Computed values

Er(ClO4)3·H2O (space group No. 2) | r2SCAN shifted to the HSE06 gap (remark: 4f levels left out) | photon energy at which the direct absorption coefficient reaches 1 μm⁻¹: 7.71 eV | calculated onset–gap separation (E_onset − E_gap): 0.04 eV | photon energy at which the direct absorption coefficient reaches 10 μm⁻¹: 7.96 eV | direct absorption coefficient at 589 nm: 0.00 per μm | ideal solar cell efficiency for a 0.5 μm thick absorber with direct absorption only: 0.0 %